- TaScC2 (space group R-3m, No. 166): r2SCAN area-weighted mean surface energy from the Wulff construction 1.62 J/m^2, dominant facet family's share of the equilibrium crystal shape (ECS) area 100 %, flatness of the Wulff polyhedron 1, elongation of the crystal's equilibrium form 1.02, sphericity Ψ of the equilibrium particle shape 0.81, E_f of a 5 nm nanoparticle -0.653 eV atom⁻¹
- AlNaSe2 (space group I4/mcm, No. 140): r2SCAN+rVV10 area-weighted mean surface energy from the Wulff construction 0.38 J/m^2, dominant facet family's share of the equilibrium crystal shape (ECS) area 36 %, flatness of the Wulff polyhedron 1, elongation of the crystal's equilibrium form 2.74, sphericity Ψ of the equilibrium particle shape 0.85, E_f of a 5 nm nanoparticle -1.125 eV atom⁻¹
- Mo14KSe4 (space group P4/mmm, No. 123): r2SCAN area-weighted mean surface energy from the Wulff construction 0.67 J/m^2, dominant facet family's share of the equilibrium crystal shape (ECS) area 68 %, flatness of the Wulff polyhedron 4.25, elongation of the crystal's equilibrium form 1, sphericity Ψ of the equilibrium particle shape 0.66, E_f of a 5 nm nanoparticle -0.016 eV atom⁻¹
- WSiO5 (space group P4/n, No. 85): r2SCAN area-weighted mean surface energy from the Wulff construction 0.58 J/m^2, dominant facet family's share of the equilibrium crystal shape (ECS) area 47 %, flatness of the Wulff polyhedron 4.06, elongation of the crystal's equilibrium form 1, sphericity Ψ of the equilibrium particle shape 0.67, E_f of a 5 nm nanoparticle -2.514 eV atom⁻¹
- K2TeO4 (space group Pbcn, No. 60): r2SCAN area-weighted mean surface energy from the Wulff construction 0.44 J/m^2, dominant facet family's share of the equilibrium crystal shape (ECS) area 36 %, flatness of the Wulff polyhedron 1.12, elongation of the crystal's equilibrium form 1, sphericity Ψ of the equilibrium particle shape 0.93, E_f of a 5 nm nanoparticle -1.502 eV atom⁻¹
- Hf2Si3Te (space group Cmcm, No. 63): r2SCAN+rVV10 area-weighted mean surface energy from the Wulff construction 0.54 J/m^2, dominant facet family's share of the equilibrium crystal shape (ECS) area 76 %, flatness of the Wulff polyhedron 6.29, elongation of the crystal's equilibrium form 1.09, sphericity Ψ of the equilibrium particle shape 0.55, E_f of a 5 nm nanoparticle -0.561 eV atom⁻¹
- BeK2GeTe4 (space group I-42m, No. 121): r2SCAN+rVV10 area-weighted mean surface energy from the Wulff construction 0.37 J/m^2, dominant facet family's share of the equilibrium crystal shape (ECS) area 33 %, flatness of the Wulff polyhedron 1, elongation of the crystal's equilibrium form 1.45, sphericity Ψ of the equilibrium particle shape 0.95, E_f of a 5 nm nanoparticle -0.582 eV atom⁻¹
- Cs2Bi2Ta2WO12 (space group C2/m): r2SCAN+rVV10 area-weighted mean surface energy from the Wulff construction 0.49 J/m^2, dominant facet family's share of the equilibrium crystal shape (ECS) area 56 %, flatness of the Wulff polyhedron 2.52, elongation of the crystal's equilibrium form 1.19, sphericity Ψ of the equilibrium particle shape 0.75, E_f of a 5 nm nanoparticle -2.294 eV atom⁻¹
- rhombohedral Sb2Te3 (space group R-3m): r2SCAN+D4 area-weighted mean surface energy from the Wulff construction 0.24 J/m^2, dominant facet family's share of the equilibrium crystal shape (ECS) area 46 %, flatness of the Wulff polyhedron 2.29, elongation of the crystal's equilibrium form 1, sphericity Ψ of the equilibrium particle shape 0.84, E_f of a 5 nm nanoparticle -0.061 eV atom⁻¹
- Ca5Si3 (space group I4/mcm, No. 140): r2SCAN area-weighted mean surface energy from the Wulff construction 0.82 J/m^2, dominant facet family's share of the equilibrium crystal shape (ECS) area 50 %, flatness of the Wulff polyhedron 1.07, elongation of the crystal's equilibrium form 1, sphericity Ψ of the equilibrium particle shape 0.94, E_f of a 5 nm nanoparticle -0.387 eV atom⁻¹
- NbAsO4 (space group P21/c, No. 14): r2SCAN area-weighted mean surface energy from the Wulff construction 0.28 J/m^2, dominant facet family's share of the equilibrium crystal shape (ECS) area 62 %, flatness of the Wulff polyhedron 3.03, elongation of the crystal's equilibrium form 1.17, sphericity Ψ of the equilibrium particle shape 0.69, E_f of a 5 nm nanoparticle -2.141 eV atom⁻¹
- Hf8Si8PS7 (space group P4mm): r2SCAN area-weighted mean surface energy from the Wulff construction 0.87 J/m^2, dominant facet family's share of the equilibrium crystal shape (ECS) area 58 %, flatness of the Wulff polyhedron 3.09, elongation of the crystal's equilibrium form 1, sphericity Ψ of the equilibrium particle shape 0.75, E_f of a 5 nm nanoparticle -1.075 eV atom⁻¹